Computed values

compound; system; theory; remark; initial-state chemical shift of the In 1s binding energy from its mean in the defect-free film [eV]; initial-state chemical shift of the In 1s XPS binding energy from the same atom's defect-free value [eV]
amorphous form of InGaZnO4; "In atom (with a share of the trapped electrons; neighbours O at 2.10, 2.11, 2.23 and 2.36 Å; nearest metal In at 2.70 Å; 1.76 Å from the defect) at an O vacancy (charge 0; the missing O was bonded to 2 In and 1 Zn; nearest metals In at 1.8 Å, In at 1.8 Å, Zn at 2.9 Å, Zn at 3.4 Å and Ga at 3.6 Å)"; DFT-r2SCAN; "not checked against measurements; a learned potential made the glass; with the core hole its sign may differ"; -0.11; 0.32